When Nb3BiSbTe5 (No. 42) (temperature: 600, bands: hse06, carriers: holes, doping: 19) is calculated with strained cells' stresses (r2SCAN+rVV10), the P-wave modulus (AMSET input) is 191 GPa.
When Se2S (No. 14) (temperature: 900, bands: hse06, carriers: electrons, doping: 19) is calculated with strained cells' stresses (r2SCAN), the P-wave modulus (AMSET input) is 18 GPa.
We ran strained cells' stresses (r2SCAN) on wurtz-stannite CdAg2GeS4 (temperature: 900, bands: hse06, carriers: holes, doping: 19) and found that its P-wave modulus (AMSET input) is 80 GPa.
We ran strained cells' stresses (r2SCAN+rVV10) on CdSb2 (Pna21) and found that its P-wave modulus (AMSET input) is 61 GPa.
When GaAlSb2 (P-4m2) (temperature: 300, bands: hse06, carriers: electrons, doping: 19) is calculated with strained cells' stresses (r2SCAN+rVV10), the P-wave modulus (AMSET input) is 101 GPa.
When SnGeS2 (No. 11) (temperature: 600, bands: hse06, carriers: electrons, doping: 19) is calculated with strained cells' stresses (r2SCAN+rVV10), the P-wave modulus (AMSET input) is 60 GPa.
We ran strained cells' stresses (r2SCAN) on BiCaTe4 (No. 164) (temperature: 600, bands: hse06, carriers: holes, doping: 19) and found that its P-wave modulus (AMSET input) is 40 GPa.
We ran strained cells' stresses (r2SCAN+rVV10) on GaNaSb4 (No. 62) (temperature: 600, bands: hse06, carriers: electrons, doping: 19) and found that its P-wave modulus (AMSET input) is 49 GPa.
We ran strained cells' stresses (r2SCAN+rVV10) on HgMgTe2 (No. 160) and found that its P-wave modulus (AMSET input) is 58 GPa.
We ran strained cells' stresses (r2SCAN+rVV10) on ZnHg3S4 (No. 31) and found that its P-wave modulus (AMSET input) is 89 GPa.
When Be3As2 (beryllium arsenide) (No. 137) (temperature: 900, bands: hse06, carriers: holes, doping: 19) is calculated with strained cells' stresses (r2SCAN), the P-wave modulus (AMSET input) is 169 GPa.
When CsGaGe28P4 (F-43m) (temperature: 300, bands: hse06, carriers: electrons, doping: 19) is calculated with strained cells' stresses (r2SCAN+rVV10), the P-wave modulus (AMSET input) is 113 GPa.
When CuAgSiTe3 (No. 9) (temperature: 600, bands: hse06, carriers: electrons, doping: 19) is calculated with strained cells' stresses (r2SCAN), the P-wave modulus (AMSET input) is 79 GPa.
When Ca3Cu2Zn2P4 (P-3m1) (temperature: 300, bands: hse06, carriers: electrons, doping: 19) is calculated with strained cells' stresses (r2SCAN), the P-wave modulus (AMSET input) is 150 GPa.
We ran strained cells' stresses (r2SCAN) on Au2AgGe2Si3P6 (No. 121) (temperature: 900, bands: hse06, carriers: holes, doping: 19) and found that its P-wave modulus (AMSET input) is 151 GPa.
When SnAl2In2Te4 (No. 5) (temperature: 600, bands: hse06, carriers: electrons, doping: 19) is calculated with strained cells' stresses (r2SCAN+rVV10), the P-wave modulus (AMSET input) is 54 GPa.